Simulation summary

| Crystal | Space group | Case | Functional | Maximum first-shell bond length around hafnium [Å] | Mean lateral strain ε_lat [%] |
|---|---|---|---|---|---|
| HfGe2SiO8 | Cmmm, no. 65 | +1.2% strain applied along the [010] axis | GGA-PBEsol | 2.062 | -0.093 |